Computed values

With RPBE//rev-vdW-DF2, we obtain for MoCl5(ads) on NH-precovered Mo(321) with a NH areal density of 10.8 × 10^14 cm⁻² (slab cell with a surface area of 1.11 nm²) (remark: the same calculation in rev-vdW-DF2 missed its lab check on clean surfaces; the layer rearranges into a higher form than its reference, and a lower one may exist) an adsorption energy (negative if bound) of -1.29 eV.